rev-vdW-DF2 run on SiI2CH3 adsorbed on Si-terminated HfSi(210) (axes b < c < a) finished: shortest bond from adsorbate Si to surface Hf = 2.64 Å, shortest bond from adsorbate I to surface Hf = 2.94 Å, C-H bond length within the adsorbate = 1.10 Å, C-Si bond length within the adsorbate = 1.90 Å, longest Si-I bond length within the adsorbate = 2.75 Å